Simulation summary

Compound & Symmetry & Case & Method & Remark & Result \\
\hline
CF4 on an initially clean (110) surface of RuAl & - & undissociated, 1.00 molecules/nm² & r2SCAN+rVV10 & this method missed its lab check & adsorption energy (negative if bound) -0.23 eV \\
a-InGaZnO4 (cooling rate 270 K/ps) & - & In atom (neighbours O at 2.16, 2.17, 2.19 and 2.28 Å; H at 1.76 Å; nearest metal Zn at 3.07 Å; 1.76 Å from the defect) at interstitial H (charge -1; as H on metal; nearest metals In at 1.8 Å, Zn at 2.1 Å, In at 2.8 Å, Ga at 3.1 Å and Zn at 3.3 Å) & HSE06 ΔSCF on r2SCAN geometries & not checked against measurements; a learned potential made the glass; usually not the lowest form at this charge; includes a lasting rearrangement of the glass; without the cell's charged background, about 0.2 eV higher per unit of positive charge & core-level In 3d binding-energy shift (relative to its element's mean in the defect-free film) 0.00 eV \\
gas-phase dipolar dissociation e⁻ + Rh(SiH3)(CO)2 → Rh(CO)2⁻ + SiH3⁺ + e⁻ & - & - & B2GP-PLYP-D3(BJ)//ωB97X-D3(BJ) & not checked against measurements & thermochemical threshold energy at 0 K 8.53 eV \\
encounter complex in the gas-phase protolytic reaction of IrF6 with CH3OH yielding Ir(CH3O)F5 and HF & - & quartet state & ωB97X-D3(BJ) & - & Ir-F distance (bond that the reaction breaks) 2.03 Å; Ir-F Mayer bond order (bond that the reaction breaks) 0.43; H-O distance (bond that the reaction breaks) 1.23 Å; H-O Mayer bond order (bond that the reaction breaks) 0.48; Ir-O distance (bond that the reaction forms) 3.70 Å; Ir-O Mayer bond order (bond that the reaction forms) 0.00 \\
benzotriazole adsorbed on a free monolayer of MoS2 & - & undissociated, 0.72 molecules/nm² & ωB97M-V//r2SCAN+rVV10 & not checked against measurements & adsorption energy (negative if bound) -0.78 eV \\
ZnMe2 adsorbed on α-cristobalite SiO2(101) with 4.9 single silanols per nm² & - & coverage 0.61 per nm², intact & RPBE-D3//r2SCAN+rVV10 & the same calculation in r2SCAN+rVV10 missed its lab check & adsorption energy (negative if bound) -0.43 eV \\
β-Ga2O3 & C2/m & interstitial O next to interstitial O, charge 0, on the O site with 3 Ga at 1.84 to 1.94 Å, atom: O with 1 O at 1.47 Å and 1 Ga at 1.89 Å, part of the defect & PBEsol ΔSCF on r2SCAN geometries & such values missed their lab check & core-level O 1s binding-energy shift (relative to the mean over O's sites in the perfect crystal) 1.14 eV \\
amorphous HfO2 with 6.7 OH per nm² & - & reaction HfCl4 → HfCl3* + Cl* at a full inhibitor layer of hexanethiol (bound by HexSH + OH* → C6H13S* + H2O; 4.2 per nm²), less one molecule per cell,, 1.19 nm² cell & optB88-vdW//r2SCAN+rVV10 & not checked against measurements; an unconfirmed saddle; one patch of a glass that a learned potential made & transition-state energy (relative to the separated reactants) -0.93 eV; activation barrier (from the adsorbed state) 0.89 eV; shift of the transition-state energy by the inhibitor (inhibited less uninhibited surface, each at its best site) 1.08 eV \\
the aqueous half-reaction [MoOF3(H2O)2] + H⁺ + e⁻ ⇌ [MoF3(OH)(H2O)2] & - & - & r2SCAN-D4/SMD//B3LYP-D4 with 12 explicit outer waters & the method's mean absolute error on like measurements is 0.30 V & standard reduction potential vs SHE -0.58 V \\
breaking of the Si–O bond in the SiO2 model compound SiF3-OSi(OH)3 by the HO2⁻ ion (its O–O bond remaining unbroken) under aqueous conditions & - & extra explicit waters: 3, etchant: 1 M, mechanism: associative & LC-ωPBE-D3(BJ)/SMD//B3LYP-D4 & this method missed its lab check; the change with temperature is unreliable & log10 of the Eyring rate per bond in s⁻¹ (80 °C, 1 mol/L of etchant) 4.3 \\
wurtzite ZnO & P63mc & Mn on Zn's site, in its lowest form at each charge & DD-r2SCAN & not checked against measurements & relaxation volume (charge 0) 3.1 Å³; slope of the formation energy with tensile biaxial strain in the (001) plane (charge 0) -33 meV/%; slope of the formation energy with tensile strain under uniaxial stress along [100] (charge 0) -9 meV/% \\
Al2O3(0001) (α phase, clean surface) & - & reacted acetylacetone (enol) (split into C5H7O2 (on Al) and H (on O)), adsorbate coverage of 0.73 per nm² & r2SCAN on r2SCAN+rVV10 geometries & other products may be lower & shift of the vacuum level by the adsorbate (relative to the adsorbate-free surface) -0.43 eV \\
GaAs & F-43m & under a constant hydrostatic tension of 2 GPa, in tension along [100], other stresses relaxed, stress and strain counted from the hydrostatic state & RPBE & - & true tensile stress (at 30% tensile strain) 13.6 GPa; true tensile stress (at 32.5% tensile strain) 13.6 GPa; true tensile stress (at 35% tensile strain) 13.4 GPa; true tensile stress (at 37.5% tensile strain) 13.1 GPa \\
octafluorocyclobutane adsorbed on Si(100)-(2×1), with one Cl on each dimer atom & - & undissociated, 0.85 molecules/nm² & r2SCAN+rVV10 & - & net Bader charge on the adsorbate -0.02 e; vacuum level shift on adsorption -0.02 eV \\
the second intermediate in the aqueous cleavage of the Si-N bond of Si(NH2)2F-NHSiH3 (a cluster model of silicon nitride) by water & - & 2 further explicit waters, in pure water, associative path; at this point: adduct & ωB97M-V/SMD//B3LYP-D4 & - & Si-N Wiberg bond order (bond to the leaving group) 0.74; intrinsic atomic orbital charge on the central Si 1.81 e; intrinsic atomic orbital charge on the leaving N -1.19 e; Si-O Wiberg bond order (new bond) 0.70 \\
4H-SiC & - & nearest-neighbor H_i–N_C pair, 4H polytype, charge +1, spin 1/2, on the quasi-cubic site of C, about Cs symmetry, nucleus: C with 4 Si at 1.87 to 1.90 Å, 2.32 Å from the atom with the most spin, mean of 2 alike & PBEsol on HSE06 geometries & this charge is never the stable one & isotropic ¹³C hyperfine coupling a 14.7 MHz; axial ¹³C hyperfine coupling b (A∥ = a + 2b) 4.36 MHz; net spin on the atom (in its Voronoi cell) 0.041 electrons \\
the aqueous cleavage of the Si-H bond of Si(SiH3)(SnH3)(OH)-H (a cluster model of SiGeSn) by OH⁻ & - & 3 further explicit waters, etchant at 1 mol/L, associative path & LC-ωPBE-D3(BJ)/SMD//B3LYP-D4 & this method missed its lab check & Gibbs energy of the reactant complex relative to the separated reactants (25 °C) -13.0 kJ/mol; Gibbs energy of the first transition state relative to the separated reactants (Si-O forms, 25 °C) 40.8 kJ/mol; Gibbs energy of the first intermediate relative to the separated reactants (adduct, 25 °C) 22.3 kJ/mol; Gibbs energy of the second transition state relative to the separated reactants (Si-H breaks, 25 °C) 46.8 kJ/mol; Gibbs energy of the second intermediate relative to the separated reactants (with the bond broken and a new group on the center, 25 °C) 28.2 kJ/mol; Gibbs energy of the product complex relative to the separated reactants (25 °C) -74.4 kJ/mol \\
CH3CCH2 adsorbed on Mo(110) & - & - & RPBE//rev-vdW-DF2 & the same calculation in rev-vdW-DF2 missed its lab check; some starts fell apart, so it may be short-lived & formation energy (against CH4(g) and H2(g)) 2.50 eV \\
epitaxial Ti strained to the in-plane lattice of Pd(110) & - & - & rev-vdW-DF2 & the same calculation in r2SCAN+rVV10 missed its lab check on wetting & energy per atom to add monolayer 1 from the unstrained bulk metal (negative if it wets) -1.13 eV; change in surface energy from the first monolayer, against the bulk metal -1.67 J/m²; binding energy per atom of the first monolayer against free atoms (positive if bound) 6.52 eV; energy per atom to bury the first monolayer under the substrate's top layer -0.86 eV \\
otherwise H-covered Si0.25Ge0.75(001)-2×1, strained to the lattice of Si (−3.0%) & - & reaction Cl* + H* → HCl(g) (recombinative desorption) at the two atoms of one dimer (Si-Cl and Si-H), 2.36 nm² cell & rev-vdW-DF2//r2SCAN+rVV10 & not checked against measurements; one random arrangement of the alloy & reaction energy (to the separated products) 2.69 eV \\
zinc-blende SiGe & F-43m & Y on Si's site, an ordered alloy, charge +1 & DFT (r2SCAN) & such values missed their lab check; one k-point can split like atoms by about 0.3 eV & initial-state Ge 2p binding-energy shift from the perfect crystal (one atom 4.4 Å from the defect's centre) 0.25 eV \\
the reaction AlH(CH3)2F* → AlH(CH3)2* + F* on Al/Ir-terminated IrAl(110) & - & - & RPBE//rev-vdW-DF2 & a bond is so stretched that an adsorbate may be little more than its pieces & activation barrier from the adsorbed reactant 0.95 eV \\
the aqueous cleavage of the Si-Si bond of SiH2(OH)-SiH2BH3⁻ (a cluster model of boron-doped silicon) by water & - & 3 further explicit waters, in pure water, an alternative to the lowest path found, associative path & ωB97M-V/C-PCM//B3LYP-D4 & this method missed its lab check & Gibbs energy barrier at 25 °C (largest rise from the reactants or any minimum reached first) 185.1 kJ/mol \\
amorphous In-Ga-Zn-O (In:Ga:Zn = 4:2:3) & - & O atom (bonded to 4 In; 3.95 Å from the defect) at an O vacancy holding two H (charge +2; as one H on metal and a hydroxyl; the missing O was bonded to 1 In, 1 Ga and 2 Zn; nearest metals Ga at 1.8 Å, Zn at 2.1 Å, In at 2.5 Å, Zn at 2.9 Å and Zn at 3.5 Å) & DFT (r2SCAN) & such values missed their lab check; a learned potential made the glass & quadrupole coupling C_Q of ¹⁷O 2.31 MHz; field-gradient asymmetry η 0.27 \\